Calculations on V₂AuC (R-3m, No. 166) with HISS yield a computed band gap Eg of 0.00 eV.